DFT results

Task: estimate the r2SCAN+rVV10 result for EtSH adsorbed on α-cristobalite SiO2(101) with 4.9 Cl per nm² (adsorbed as the whole molecule, 0.61 per square nanometre).
Answer: slab deformation energy 0.02 eV, distortion energy of the adsorbate, E_dist,ads 0.00 eV, ΔE_int of the deformed adsorbate and slab -0.31 eV and ΔEc,nl on adsorption (nonlocal dispersion term) -0.23 eV

Task: estimate the r2SCAN+rVV10 result for NH2 adsorbed on Ge(111), with one Cl on each top Ge atom (coverage 0.80 per nm², intact) (remark: distant slab atoms move, so it may depend on the cell's size).
Answer: slab deformation energy 1.59 eV, distortion energy of the adsorbate, E_dist,ads 0.02 eV, ΔE_int of the deformed adsorbate and slab -2.58 eV, ΔEc,nl on adsorption (nonlocal dispersion term) -0.17 eV, adsorption-induced change in zero-point energy 0.21 eV and highest harmonic vibrational frequency of the adsorbate 3425 cm^-1